DFT results

PBEsol+D3(BJ) run on CdHgSeTe (Pmm2) finished: theoretical E_gap (HOMO-LUMO) = 0.000 eV
DFT (LDA) run on Ga₃InS₂Se₂ (P3m1), substitutional As impurity at the S site (next to 3 In), 1/8 substitution finished: theoretical E_gap (HOMO-LUMO) = 0.000 eV
rev-vdW-DF2 run on Mo4SSe3Te4 (Pm), neutral Se vacancy (site 3 of 3), 24-atom cell finished: theoretical E_gap (HOMO-LUMO) = 0.000 eV
DFT-HSE06 run on As₃Ga₃In₂Sb₂ (P1) finished: theoretical E_gap (HOMO-LUMO) = 0.025 eV
LAK run on As₁₅Te (Cm), distant dopant pair finished: theoretical E_gap (HOMO-LUMO) = 0.000 eV
DFT (LDA) run on Ge₅Si₄Sn (Imm2) finished: theoretical E_gap (HOMO-LUMO) = 0.068 eV
DFT (LDA) run on S₃SeSnTi (P3m1), neutral vacancy on the S sublattice (site 2 of 3), calculated in a cell of 24 atoms (remark: doubtful: the moment doesn't fit the electron count, so bands are partly filled on this k-mesh) finished: theoretical E_gap (HOMO-LUMO) = 0.000 eV
r²SCANh run on Cd₃S₂Te (Cm), substitutional Sb impurity at the Te site, 1/6 substitution finished: theoretical E_gap (HOMO-LUMO) = 0.968 eV, net μ_spin per cell = 1 Bohr magnetons, largest local spin magnetic moment μ_spin = 0.257 Bohr magnetons
rev-vdW-DF2 run on WMo3Se4Te4 (P-6m2), Bi substituting for Se (site 2 of 2), 25% Bi finished: theoretical E_gap (HOMO-LUMO) = 0.000 eV
DFT-PBE run on Cu3N (Pm-3m), C substituting for N, 1 in 8 finished: theoretical E_gap (HOMO-LUMO) = 0.000 eV
DFT-PBEsol run on In2Ga3AlSb6 (P3m1), S substituting for Sb (site 6 of 6), 1 in 18 finished: theoretical E_gap (HOMO-LUMO) = 0.000 eV
DFT-HSE06 run on Ga₃InSe₃Te (P3m1), substitutional Cd impurity at the In site, 1/4 substitution finished: theoretical E_gap (HOMO-LUMO) = 0.000 eV
optB88-vdW run on AlFe₂V (Immm), substitutional Zn impurity at the Fe site, +2% equibiaxial strain parallel to (110), Zn doping level 12.5% finished: theoretical E_gap (HOMO-LUMO) = 0.000 eV
revPBE run on GeSi₅Sn₂ (Pmm2), neutral Ge-on-Si antisite (next to 1 Ge, 2 Si and 1 Sn), calculated in a cell of 32 atoms finished: theoretical E_gap (HOMO-LUMO) = 0.196 eV
DFT-HSE06 run on CrNa₂O₄ (Cmcm), substitutional N impurity at the O site (3-fold site), with 12.5% nitrogen finished: theoretical E_gap (HOMO-LUMO) = 1.697 eV, net μ_spin per cell = 1 Bohr magnetons, largest local spin magnetic moment μ_spin = 0.590 Bohr magnetons
PW91 run on SSeTa₄, substitutional Cl impurity at the S site in a sheet, 1/4 substitution finished: theoretical E_gap (HOMO-LUMO) = 0.000 eV
DFT-PBE run on CrO₃V (R32), substitutional Pt impurity at the Cr site, 1/8 substitution finished: theoretical E_gap (HOMO-LUMO) = 0.000 eV
DFT-PBE run on GaBAs2 (R3m), neutral As-on-Ga antisite, 28-atom cell finished: theoretical E_gap (HOMO-LUMO) = 0.077 eV, theoretical largest energy gap near the Fermi level = 0.204 eV
vdW-DF2 run on MoS₄W (P-6m2), neutral Mo self-interstitial, calculated in a cell of 24 atoms finished: theoretical E_gap (HOMO-LUMO) = 0.000 eV
DFT-r2SCAN run on PtSSe₅Sn₂ (P3m1) finished: theoretical E_gap (HOMO-LUMO) = 0.170 eV
DFT-PBE run on NaCl-type SeSn, substitutional Sb impurity at the Se site, with 12.5% antimony finished: theoretical E_gap (HOMO-LUMO) = 0.000 eV
PBE+D3(BJ) run on Hg₂SeTe (R3m), substitutional Ga impurity at the Hg site (next to 1 Se and 3 Te), 1/14 substitution finished: theoretical E_gap (HOMO-LUMO) = 0.000 eV
PW91 run on As₅Ga₃In₂ (Cm), neutral vacancy on the As sublattice (site 2 of 5), calculated in a cell of 40 atoms finished: theoretical E_gap (HOMO-LUMO) = 0.000 eV
PBE0 run on BaSrTi2O6 (Amm2), N substituting for O (site 3 of 3), 8.33% N (remark: doubtful: the step to a band edge, which was taken from another method's bands, may not hold here) finished: theoretical E_gap (HOMO-LUMO) = 0.000 eV
r²SCAN+rVV10 run on GeSi₂ (P-3m1), substitutional Co impurity at the Si site (next to 1 Ge and 3 Si), -1.2% (0001) biaxial strain ({111} of the parent cubic lattice), 1 out of 36 replaced finished: theoretical E_gap (HOMO-LUMO) = 0.000 eV
DFT-PBE run on Mg3Cd5Se2Te6 (Cm), Sb substituting for Te (site 6 of 6), 1 in 18 finished: theoretical E_gap (HOMO-LUMO) = 0.000 eV
DFT-PBEsol run on GeSi7 (Pm), neutral Si vacancy (site 5 of 7), 32-atom cell finished: theoretical E_gap (HOMO-LUMO) = 0.000 eV
DFT-r2SCAN run on AlGaInSb₃ (P3m1), neutral Sb self-interstitial, calculated in a cell of 24 atoms finished: theoretical E_gap (HOMO-LUMO) = 0.000 eV
DFT-PBE run on As₃Ga₆PSb₂ (P1), neutral Ga-on-As antisite (site 3 of 3), calculated in a cell of 24 atoms finished: theoretical E_gap (HOMO-LUMO) = 0.000 eV
DFT-PBE run on 2H-WS2 (P63/mmc), neutral W vacancy, 24-atom cell finished: theoretical E_gap (HOMO-LUMO) = 0.000 eV
DFT-PBEsol run on Al₄As₅In₂N (P3m1) finished: theoretical E_gap (HOMO-LUMO) = 0.000 eV
DFT (LDA) run on SiGe5N8 (Cc), neutral N vacancy (site 2 of 8), 28-atom cell finished: theoretical E_gap (HOMO-LUMO) = 0.000 eV